Computed values

When a cluster of 3 Sn atoms on α-cristobalite SiO2(101) terminated by 2.4 OSi(CH3)3 and 2.4 OH groups per square nanometer (prior to any reaction with the substrate) is calculated with rev-vdW-DF2 (remark: the same calculation in r2SCAN+rVV10 missed its lab check; may include a change of the surface itself; an atom lies within the surface; the flat form isn't level), the energy of the heaped or upright form relative to the flat-lying form is -0.11 eV.
When a 3-atom Sn cluster on monolayer MoTe2 (unreacted with the surface) is calculated with r²SCAN+rVV10 (remark: this method missed its lab check), the energy of the heaped or upright form relative to the flat-lying form is 0.34 eV.